Compound; Symmetry; System; Method; Remark; γ_surf [J/m2]
Ta2NbB2(110); Cmmm, no. 65; -; r2SCAN; -; 3.49
C15 YCo2(331); -; -; r2SCAN; -; 1.52
ordered Sn0.5Ge0.5SbTe(0001); P3m1, no. 156; -; r²SCAN+rVV10; -; 0.23
Ni2GaO4; Pmma; (110) surface; r2SCAN; may be polar; 1.42
LiIn3GaP3TeS(010); C2, no. 5; -; r²SCAN+rVV10; may be polar; 0.77
SnPo(01-15); R3m, no. 160; -; r²SCAN+rVV10; -; 0.37
Sc7B8O3(01-16); P-3m1, no. 164; -; r2SCAN; -; 1.93
Lu2AsTe(10-14); R-3m, no. 166; -; r²SCAN+rVV10; -; 0.82
TaMo2(01-11); P-3m1, no. 164; -; r2SCAN; -; 2.95
MgBeTe2(320); Pna2_1, no. 33; -; r2SCAN; -; 0.34
MgAl2Te4; Amm2; (011) surface; r²SCAN+rVV10; may be polar; 0.42
tetragonal CrB(112); -; nonmagnetic calculation; PBEsol; -; 3.20
AuSb2(100); Pa-3, no. 205; -; r2SCAN; -; 0.38
HgCdTe2; I-42d; (101) surface; r2SCAN; -; 0.29
PoO2; Pa-3; (100) surface; r2SCAN; perhaps lowered by a distortion; 0.49
orthorhombic perovskite AgNbO3(001); Pbcm, no. 57; -; r2SCAN; -; 0.88
CuAuAs2Te2(111); Cc, no. 9; -; r²SCAN+rVV10; -; 0.47
YPaO4(112); I4_1/amd, no. 141; -; r2SCAN; -; 0.95
ZnAuPS4; I-4; (110) surface; r²SCAN+rVV10; -; 0.55
W2Mo2C3(20-21); P6_3/mmc, no. 194; -; PBEsol; -; 3.43
BaCa2SbN(11-20); P6_3/mmc, no. 194; -; r2SCAN; -; 0.89
ScRh3Ga2; Cmmm; (151) surface; r2SCAN; -; 1.75
Zn3BeSi2O8(110); C2, no. 5; -; r2SCAN; -; 1.07
La2SbTe3(111); P-4m2, no. 115; -; r²SCAN+rVV10; -; 0.66